amorphous InGaZnO4 of low density (5.53 g/cm³), In atom (bonded to 6 O; 3.09 Å from the defect) at interstitial H (charge -1; as H on metal; nearest metals In at 2.0 Å, In at 2.0 Å, Zn at 2.4 Å, Zn at 2.9 Å and In at 3.1 Å) by HSE06 on r2SCAN geometries (remark: such values missed their lab check, which had only other elements; a learned potential made the glass; usually not the lowest form at this charge) -> ¹¹⁵In NQCC (C_Q) -332 MHz